compound  symmetry  system  method  remark  result  experiment
Sr2La2MgIn3  R3m  -  mBEEF  doubtful: it includes the strain energy of another functional's geometry  energy of mixing ΔE_mix (reference states: La4MgIn3 and Sr4MgIn3, both in space group R-3m) 16.90 meV per atom  -
Mn2Ga2Se5  -  Si-on-Ga substitution in a sheet, with 25% silicon  LDA  not the ground state; doubtful  workfunction 4.02 eV  -
TiV2N  P4/nmm  -  GGA-PBEsol  -  bulk elastic modulus 229 GPa  -
LaRh6Ge3As  P-6m2  Ga substituting for Ge, 1 in 9  r²SCAN+rVV10+SOC  -  electronic DOS in a window of about ±0.4 eV centered on the Fermi energy 0.375 states/eV per atom  -
Ba2VN3  Cmce  -  MS2  doubtful: it includes the strain energy of another functional's geometry  heat of formation -1.16 eV per atom  -
Cs2PbSbH  P2_1/m  (010) surface, 7.0 Å thick layer  GGA-PBEsol  -  E_surf 0.27 J/m2  -
LaPtSiGe  Amm2  -  PET-OMat-S (machine-learned potential)  -  heat of formation -0.99 eV per atom  -
La6AlTe2  P-62m  -  GGA-PBEsol  -  heat of formation -0.77 eV per atom  -
YSc6GaN8  Pmm2  neutral N interstitial, 32-atom simulation cell  HSE06  -  calculated largest spacing between adjacent energy levels near the Fermi level 0.506 eV; calculated HOMO-LUMO gap 0.000 eV  -
Ti5MnRh4  P4/mmm  (101) surface, 5.8 Å thick layer  HSE03  -  calculated energy gap 0.00 eV  -
Pd5Pt3Te12  Pm  -  PET-OMat-S (machine-learned potential)  -  bulk elastic modulus 51 GPa  -
Bi2S3  R-3c  -  HSE06  -  heat of formation -0.32 eV per atom  Bi2S3 (bismuthinite, Pnma): formation enthalpy = -143.1 kJ/mol
Sc4C3  I-43d  -  GGA-PBEsol  -  G_H 75.35 GPa; VRH-averaged elastic modulus E 187.9 GPa; elastic constant C11 240.9 GPa; elastic constant C12 65.31 GPa; elastic constant C44 68.03 GPa; Poisson's ratio ν_H in the Hill approximation 0.247  -
V2WMo2  R-3m  -  MS-B86bl  doubtful: it includes the strain energy of another functional's geometry  heat of formation -0.13 eV per atom  -
Ac4O4BrCl3  I4mm  -  MACE-MPA-0 (machine-learned potential)  -  heat of formation -3.28 eV per atom  -
ZnInNO  Pca2_1  (100) surface, 14.7 Å thick layer  HISS  -  electron affinity 4.31 eV  -
Ca2PtAl3  P6_3/mmc  -  LDA  -  electronic DOS in a window of about ±0.4 eV centered on the Fermi energy 0.376 states/eV per atom  -
SrPdF6  R-3m  (11-20) surface, 3.6 Å thick layer  HSE06  -  electron affinity 5.44 eV  -
Sc2Pd3Au4  C2/m  (001) surface, 8.0 Å film  r²SCAN  -  average nearest-neighbor distance ⟨d_NN⟩ 2.750 Å; slab thickness d between the centres of the outermost atoms 6.841 Å; minimum nearest-neighbour distance 2.695 Å  -
MgSc4AgZn2  R-3m  Hg substituting for Ag, 25% Hg  HSE06  -  electronic DOS in a window of about ±0.4 eV centered on the Fermi energy 0.561 states/eV per atom  -
Ba3Sr2Pd  Immm  -  r²SCAN  -  a 4.494 Å; cell length b 6.343 Å; unit-cell parameter c 22.50 Å  -
In2SeS  P6_3mc  -  r²SCAN+D3(BJ)  -  calculated largest spacing between adjacent energy levels near the Fermi level 1.036 eV; calculated HOMO-LUMO gap 1.036 eV  -
Ta6WC7  P-1  neutral C vacancy (site 2 of 4), 42-atom cell, from the pure elements  r²SCAN  -  formation energy E_f 0.71 eV  -
W4STe7  P3m1  -  HSEsol  -  calculated largest spacing between adjacent energy levels near the Fermi level 0.458 eV; calculated HOMO-LUMO gap 0.458 eV  -